Simulation summary

Compound & System & Method & Remark & Gallium-69 contact hyperfine constant [MHz] & Dipolar hyperfine coupling T(⁶⁹Ga) (A∥ = A$_{iso}$ + 2T) [MHz] \\
\hline
hexagonal GaN & silver atom occupying a gallium lattice site, charge -1, spin 1/2, about C3v symmetry, nucleus: Ga with 4 N at 1.88 to 1.96 Å, 3.87 Å from the atom with the most spin, mean of 6 alike & PBEsol on HSE06 geometries & the isotropic part lacks core polarization & -7.71 & 0.31 \\